| crystal | symmetry | case | functional | remark | S 2p core-level shift with respect to S_Si in the 0 charge state [eV] |
|---|---|---|---|---|---|
| diamond cubic Si | Fd-3m | S on Si's site next to Sn on Si's site, charge +2, atom: S with 3 Si at 2.38 to 2.39 Å and 1 Sn at 2.69 Å, part of the defect | PBEsol ΔSCF on r2SCAN geometries | such values missed their lab check, which had only other elements; one k-point can split like atoms by about 0.3 eV; less sure, as charge may have moved towards the hole | 1.09 |